formula; measured; theory; remark; E_c − E_F at the interface [eV]; E_F − E_v at the interface [eV]
PtAl(100)/monoclinic ZrO₂(11-1) Schottky contact; -; r²SCAN+rVV10 with HSE06 band edges; this method failed a lab check: a barrier's change between two metals on one substrate; 1.59; 3.61
RhSi on Si(001); RhSi on Si: Schottky barrier for electrons 0.74 eV (n-type), Schottky barrier for holes 0.34 eV (p-type); r²SCAN with HSE06 band edges; -; 0.662; 0.457
Pm-3n W(110) on Cmcm Sr2Ta2O7(010); -; r²SCAN+rVV10 with HSE06 band edges; this method failed a lab check: a barrier's change between two metals on one substrate; 0.0195; 4.34
Si(111) covered by YSi; -; r²SCAN with HSE06 band edges; -; 0.441; 0.678